Calculated properties

crystal & case & method & remark & result \\
\hline
gaseous OsCp & name: (cyclopentadienyl)osmium & ωB97M-V//ωB97X-D3(BJ) & not checked against measurements; a structure keeps a stray imaginary mode; a ground state's spin is unsure & adiabatic electron affinity (AEA) 0.73 eV \\
gaseous FeCp(SiH3) & name: (cyclopentadienyl)(silyl)iron & ωB97M-V//ωB97X-D3(BJ) & not checked against measurements & adiabatic electron affinity (AEA) 1.36 eV \\
gaseous GaMe2(iBu) & name: isobutyldimethylgallium & PBE0-D3(BJ)//ωB97X-D3(BJ) & not checked against measurements; the ion is at best metastable & adiabatic electron affinity (AEA) -0.08 eV; vertical electron detachment energy of the anion 0.69 eV \\
gaseous Si(iBu)Cl2 & name: dichloro(isobutyl)silicon & B2GP-PLYP-D3(BJ)//ωB97X-D3(BJ) & - & adiabatic electron affinity (AEA) 2.14 eV \\
gaseous ZrF4(PMe3) & name: tetrafluoro(trimethylphosphine)zirconium & B2GP-PLYP-D3(BJ)//ωB97X-D3(BJ) & not checked against measurements; the ion is at best metastable; a dipole-bound anion wouldn't show in this basis & adiabatic electron affinity (AEA) -0.06 eV \\
gaseous NiF(dmamp) & name: (1-dimethylamino-2-methyl-2-propoxo)fluoronickel & B2GP-PLYP-D3(BJ)//ωB97X-D3(BJ) & not checked against measurements; spin-contaminated; an electronic state is unsure & adiabatic electron affinity (AEA) 0.30 eV; vertical electron detachment energy of the anion 0.66 eV \\
gaseous AlMe2(nPr) & name: dimethyl(propyl)aluminium & CCSD(T)//ωB97X-D3(BJ) & not checked against measurements; the ion is at best metastable & adiabatic electron affinity (AEA) 0.04 eV; vertical electron detachment energy of the anion 0.73 eV \\
gaseous SnMe3(OAc) & name: (acetato)trimethyltin & ωB97M-V//ωB97X-D3(BJ) & not checked against measurements; the ion is at best metastable & adiabatic EA (anion rearranges during geometry optimization) -0.07 eV; anion VDE (rearranged anion structure) 1.90 eV \\
gaseous As(iPr) & name: isopropylarsenic & ωB97M-V//ωB97X-D3(BJ) & not checked against measurements & adiabatic electron affinity (AEA) 0.87 eV \\
gaseous GaH2(NiPr2) & name: (diisopropylamido)dihydridogallium & PBE0-D3(BJ)//ωB97X-D3(BJ) & not checked against measurements; the ion is at best metastable & adiabatic electron affinity (AEA) 0.03 eV; vertical electron detachment energy of the anion 0.74 eV \\
gaseous SnMe3(NSi2H6) & name: (disilylamido)trimethyltin & B2GP-PLYP-D3(BJ)//ωB97X-D3(BJ) & not checked against measurements; the ion is at best metastable & adiabatic electron affinity (AEA) -0.09 eV; vertical electron detachment energy of the anion 1.75 eV \\
gaseous SiFBr2I & name: dibromofluoroiodosilane & PBE0-D3(BJ)//ωB97X-D3(BJ) & not checked against measurements & adiabatic electron affinity (AEA) 1.42 eV; vertical electron detachment energy of the anion 2.83 eV \\